First-principles data

trigonal Mo4S7Se [P3m1], Re at the Mo position (Re_Mo) (site 3 of 4), 1 in 16; DFT (r2SCAN) (remark: doubtful: it includes the strain energy of another functional's geometry); substitution energy 1.92 eV
trigonal ZnCdO2 [P3m1], F at the O position (F_O) (next to 4 Zn), 1 in 16; DFT-PBEsol; substitution energy -0.82 eV
orthorhombic Ga4P2AsSb [Amm2], Si at the As position (Si_As), 1 in 4; DFT-PBE; substitution energy 1.09 eV
monoclinic Pb5SSe4 [C2/m], Al at the Pb position (Al_Pb) (site 1 of 3), 1 in 15; DFT-PBEsol; substitution energy 0.31 eV
La3Sn [Pm-3m], Bi substituting for Sn, 1 in 8; DFT-PBE; substitution energy -0.12 eV
tetragonal Al5AgTa2 [P4/mmm], Hg at the Al position (Hg_Al) (next to 2 Ag, 6 Al and 4 Ta), 1 in 20; DFT-PBEsol; substitution energy 1.16 eV
orthorhombic Pt2MoSi3 [Pmc21], Zn at the Si position (Zn_Si) (next to 1 Mo, 5 Pt and 2 Si), 1 in 12; DFT-PBE (remark: doubtful: it includes the strain energy of another functional's geometry); substitution energy 0.69 eV
rhombohedral TiBi2MgS6 [R3], Cd at the Bi position (Cd_Bi) (site 2 of 2), 1 in 6; DFT-PBE (remark: doubtful: it includes the strain energy of another functional's geometry); substitution energy 0.51 eV
orthorhombic Ti2ZrPb3O9 [Pmm2], Cu at the Pb position (Cu_Pb) (site 2 of 2), 1 in 6; DFT-PBEsol; substitution energy 2.11 eV
trigonal Cd8S5Se3 [P3m1], Cl at the S position (Cl_S) (site 3 of 5), 1 in 15; DFT (r2SCAN); substitution energy 0.57 eV
TiSnS4 [Imma], Ga substituting for Sn, 1 in 6; DFT (r2SCAN); substitution energy 0.43 eV
rhombohedral Al4GaPAs4 [R3m], Ge at the As position (Ge_As) (site 2 of 4), 1 in 16; DFT (r2SCAN) (remark: doubtful: it includes the strain energy of another functional's geometry); substitution energy 1.64 eV
rhombohedral InScN2 [R-3m], Mg at the In position (Mg_In), under +1.6% of biaxial strain in the (0001) plane ({111} on the underlying cubic axes), 1 in 7; DFT-PBEsol; substitution energy -0.97 eV
monoclinic Ge3Bi2Te6 [Cm], In at the Ge position (In_Ge) (site 2 of 3), 1 in 9; rVV10; substitution energy -0.34 eV
monoclinic Al2GeSiO7 [Cm], Fe at the Si position (Fe_Si), 1 in 4; r2SCAN+rVV10 (remark: doubtful: it includes the strain energy of another functional's geometry); substitution energy 6.58 eV
rhombohedral Sb [R-3m], substitutional Si atom (Si_Sb), 1 in 32; DFT-PBE; substitution energy 0.69 eV
rhombohedral CdPb3Se4 [R-3m], Bi at the Pb position (Bi_Pb) (site 1 of 2), 1 in 12; DFT (r2SCAN) (remark: doubtful: it includes the strain energy of another functional's geometry); substitution energy 1.24 eV
corundum (Al2O3), H at the O position (H_O), 1 in 24; MACE-MPA-0 (machine-learned potential); substitution energy 6.06 eV
rutile GeO2 [P42/mnm], Ag substituting for Ge, under -2% of biaxial strain in the (001) plane, 1 in 8; DFT-PBE; substitution energy 6.73 eV
lonsdaleite-type Sn, substitutional As atom (As_Sn), 1 in 36; DFT (LDA) (remark: doubtful: it includes the strain energy of another functional's geometry); substitution energy 0.49 eV
monoclinic Zn2MgO3 [P21], Sb at the Mg position (Sb_Mg), 1 in 4; SevenNet-l3i5 (machine-learned potential); substitution energy 4.92 eV
FeCl3, Hf at the Fe position (Hf_Fe) in a sheet, 1 in 8; DFT-PBE (remark: doubtful); substitution energy -5.93 eV
cubic perovskite SnCaO3 [Pm-3m], K at the Ca position (K_Ca), 1 in 8; DFT-PBE; substitution energy 3.23 eV
monoclinic SnGe3Si2N8 [Pm], Ga at the Si position (Ga_Si) (site 1 of 2), 1 in 4; rSCAN (remark: doubtful: it includes the strain energy of another functional's geometry); substitution energy 2.92 eV
rhombohedral HgSe [R3m], As at the Se position (As_Se), under -1.2% of biaxial strain in the (111) plane, 1 in 16; AM05; substitution energy 1.04 eV
ZrO2 [Pca21], Nb substituting for Zr, 1 in 8; MACE-MPA-0 (machine-learned potential); substitution energy 2.71 eV
rhombohedral ZnCdSeTe [R3m], Ag at the Zn position (Ag_Zn), 1 in 7; PET-OMat-S+D3(BJ) (machine-learned potential); substitution energy 0.84 eV
SnSiO4 [Cmmm], Bi substituting for Sn, 1 in 4; PET-OMat-S (machine-learned potential); substitution energy 3.24 eV
tetragonal Na3K2Br5 [I4/mmm], Cs at the K position (Cs_K), 1 in 10; PET-OMat-S (machine-learned potential); substitution energy 0.31 eV
Ga3AlN4 [Pm], Ge substituting for Al, 1 in 4; MACE-MPA-0 (machine-learned potential); substitution energy 2.87 eV
Au3Cu [Pm-3m], Ni substituting for Cu, 1 in 8; SevenNet-l3i5 (machine-learned potential); substitution energy 0.46 eV
GeSi2C2Sn [Cm], Sb substituting for Si, 1 in 10; DFT-PBE (remark: doubtful: it includes the strain energy of another functional's geometry); substitution energy 2.51 eV